Calculated properties

Hg$_3$B$_2$H$_8$Te$_2$ [I2$_1$3] by HSE06 with spin-orbit coupling => E$_g$,dir − E$_g$ (HSE06+SOC) 0.03 eV, SOC-induced band gap narrowing (HSE06) 0.16 eV
GaCuMn$_2$ [Fm-3m] by r2SCAN => volume 13.7 Å3/atom
Al6NbW2O9 [P-3], no spin by r2SCAN => shear modulus μ 120 GPa, elastic modulus (E) 308 GPa
PtTiF7 [C2] by r2SCAN+rVV10 => ΔH$_f$ -2.61 eV/atom
BaIr2O5 [P4/mmm] by r2SCAN => mass density 9.71 g/cm^3, E$_{compound}$ − E$_{competing}$ phases 234 meV/atom, cohesive energy 5.07 eV/atom, N(E$_F$) 0.28 per eV per atom
NiSi$_2$O$_5$ [P1] by r2SCAN+U => computed min. direct gap 3.68 eV
Bi$_2$Sn$_2$SrAs$_4$ [P-3m1] by PBEsol => shear modulus μ 30 GPa, elastic modulus (E) 74 GPa
orthorhombic perovskite VScO$_3$ by r2SCAN => bulk modulus B 202 GPa